Calculated properties

1. Al2CuCo3 [#156], (11-20) face, 7.8 Å film: DFT (PBEsol) avg. NN distance rNN 2.371 Å, extent of the slab's atomic coordinates along the surface normal 6.965 Å, minimum interatomic distance 2.288 Å
2. Hf3TiAu4 [Fmm2]: r2SCAN meta-GGA (remark: doubtful: two programs disagree under PBEsol) avg. NN distance rNN 2.857 Å, a-axis lattice constant 6.501 Å, b-axis length 9.354 Å, unit cell dimension c 9.849 Å
3. NiCu [C2/m], (001) surface, 12.7 Å film: DFT (PBEsol) avg. NN distance rNN 2.430 Å, extent of the slab's atomic coordinates along the surface normal 11.55 Å, minimum interatomic distance 2.414 Å
4. YWN2 [Pnma], (001) surface, 15.6 Å film: r2SCAN meta-GGA avg. NN distance rNN 2.135 Å, extent of the slab's atomic coordinates along the surface normal 15.41 Å, minimum interatomic distance 1.902 Å
5. MnPrSi [#129], (100) face, 3.9 Å film: DFT (PBEsol) avg. NN distance rNN 2.549 Å, extent of the slab's atomic coordinates along the surface normal 2.216 Å, minimum interatomic distance 2.369 Å
6. Ti3PdAl2, (100) film, about 10 Å thick ({110} on the underlying tetragonal axes), with In for the outermost Al: DFT (PBEsol) avg. NN distance rNN 2.685 Å, geometric thickness (center to center of the outermost atoms) 8.140 Å, distance from a substituted site to the nearest host atom in the film 2.900 Å
7. Ra2TeF2 [#139], (100) face, 8.9 Å film: HSE06 hybrid DFT avg. NN distance rNN 2.770 Å, extent of the slab's atomic coordinates along the surface normal 6.836 Å, minimum interatomic distance 2.543 Å
8. Ru5Ni2 [R-3m], (10-11) surface, 11.4 Å film: r2SCAN meta-GGA avg. NN distance rNN 2.520 Å, extent of the slab's atomic coordinates along the surface normal 10.41 Å, minimum interatomic distance 2.410 Å
9. Ta3WMo [C2/m], (001) surface, 11.1 Å film: r2SCAN meta-GGA avg. NN distance rNN 2.672 Å, extent of the slab's atomic coordinates along the surface normal 9.971 Å, minimum interatomic distance 2.566 Å
10. CdCN2 [#166], (10-10) face, 5.1 Å film: r2SCAN meta-GGA avg. NN distance rNN 1.449 Å, extent of the slab's atomic coordinates along the surface normal 4.032 Å, minimum interatomic distance 1.179 Å
11. CoFeSi [#62], (010) face, 3.7 Å film: DFT (PBEsol) avg. NN distance rNN 2.373 Å, extent of the slab's atomic coordinates along the surface normal 2.227 Å, minimum interatomic distance 2.359 Å
12. LaAs2 [#14], (001) face, 15.2 Å film: HSE06 hybrid DFT avg. NN distance rNN 2.666 Å, extent of the slab's atomic coordinates along the surface normal 13.50 Å, minimum interatomic distance 2.471 Å